Calculated properties

Q: What does DD-RSH-CAM give for an Ar interstitial defect (Ar_i) in beta-trisilicon tetranitride (space group No. 176)?
A: The distance from the Ar atom to its nearest neighbour, N (charge 0) is 2.62 Å.